{"compound": "clean (-111) face of m-HfO2", "system": "reaction SiH3* → SiH2* + H* (further dissociation; following SiH3(NiPr2) → SiH3* + NiPr2*; the grafted Si is bonded to one O of the surface), simulation cell of area 1.31 nm²", "method": "r2SCAN+rVV10", "newly formed H–Hf bond distance in the final state [Å]": 1.92, "newly formed Si–O bond distance in the final state [Å]": 1.67}